Computed values

## Li4OBr2 [I4/mmm], +2% biaxial strain parallel to (110), zero out-of-plane strain
DFT-HSE06 results
mean electron effective mass: 0.42 m_e

## SnAu3 [Pmmn]
DFT-r2SCAN results
density: 15.43 g/cm³
mean distance to the nearest neighbour: 2.907 Å
lattice constant a: 5.106 Å
lattice constant b: 5.925 Å
lattice constant c: 5.048 Å
mean distance from the Sn site to its 12 nearest neighbours: 3.002 Å

## PtLaSbO6 [P-31m]
DFT-PBEsol results
hole mass (harmonic mean over directions): 2.575 m_e
energy relative to the P312 order: 52.14 meV/atom

## GeSi8C3 [P3m1]
DFT-PBEsol results
volume: 14.8 Å³/atom

## I2Br [C2]
HSE06+D3 results
remark: doubtful: it relaxed to a cell whose proportions differ from the given one's by over 8%
mean electron effective mass: 0.94 m_e

## Co4InSn2Sb [I4/mmm], on the lattice of Ag4InSn2Sb
DFT-PBEsol results
density of states within about 0.2 eV of the Fermi level: 2.244 states/eV per atom
spin polarisation near the Fermi level: -73.90 %
largest spin moment on one atom: 1.395 μB

## InAlGa4N6 [Cmmm]
rev-vdW-DF2 results
volume: 10.2 Å³/atom

## Sr2SnH8 [C2/m], +1% biaxial strain in the (001) plane
DFT-PBEsol results
energy relative to the unstrained cell: 0.267 meV/atom
mean in-plane stress, positive in tension: 0.584 GPa